Calculated properties

monoclinic zirconium dioxide, Nb substituting for Zr adjacent to La substituting for Zr, charge +1, spin 1/2, about C1 symmetry
functional: DFT-HSE06
remark: a lower, rearranged state exists
summed spin population Σρ(La): 0.02 electrons
summed spin population Σρ(Nb): 0.00 electrons
summed spin population Σρ(O): 1.01 electrons
summed spin population Σρ(Zr): -0.03 electrons

zirconium orthosilicate (ZrSiO4) (I41/amd), La substituting for Zr adjacent to La substituting for Zr, charge +2, spin 2, about C2 symmetry
functional: DFT-HSE06
remark: the defect's images may have set the spin's place
summed spin population Σρ(La): 0.02 electrons
summed spin population Σρ(O): 4.12 electrons
summed spin population Σρ(Si): -0.05 electrons
summed spin population Σρ(Zr): -0.08 electrons